Simulation summary

a single Mg adatom at an A step (with a square microfacet) of Re(0001) by transition-state theory on PBEsol with r2SCAN+rVV10's prefactor (remark: the same calculation in r2SCAN+rVV10 missed its lab check on barriers) → Γ_edge per path for hops along the step foot at 25 °C 1.7e+08 s⁻¹, Γ_edge per path for hops along the step foot at 100 °C 1.4e+09 s⁻¹, Γ_edge per path for hops along the step foot at 250 °C 1.4e+10 s⁻¹, Γ_edge per path for hops along the step foot at 400 °C 5.2e+10 s⁻¹
a single Sb adatom at a B step (with a triangular microfacet) of Cu(111) by transition-state theory on PBEsol with r2SCAN+rVV10's prefactor (remark: the same calculation in r2SCAN+rVV10 missed its lab check on barriers) → Γ_edge per path for hops along the step foot at 25 °C 760000 s⁻¹, Γ_edge per path for hops along the step foot at 100 °C 1.4e+07 s⁻¹, Γ_edge per path for hops along the step foot at 250 °C 4.1e+08 s⁻¹, Γ_edge per path for hops along the step foot at 400 °C 2.6e+09 s⁻¹
Hf monomer at a close-packed step on Ta(110) by transition-state theory on PBEsol (remark: the same calculation in r2SCAN+rVV10 missed its lab check on barriers) → Γ_edge per path for hops along the step foot at 25 °C 950000 s⁻¹, Γ_edge per path for hops along the step foot at 100 °C 1.7e+07 s⁻¹, Γ_edge per path for hops along the step foot at 250 °C 4.6e+08 s⁻¹, Γ_edge per path for hops along the step foot at 400 °C 2.9e+09 s⁻¹